Simulation summary

r2SCAN+rVV10 gives monoclinic (P21/c) Hf0.5Zr0.5O2 with Al on 6.25% of the cation sites and compensating vacancies on 1.56% of the O sites (clamped to the polar phase's (111) plane at +1% biaxial strain, in its own lowest orientation, one quasi-random Hf15Zr15Al2O63 cell) (remark: the monoclinic phase is strongly distorted) an effective coordination number of O of 3.1 and a mean bond length of O of 2.104 Å.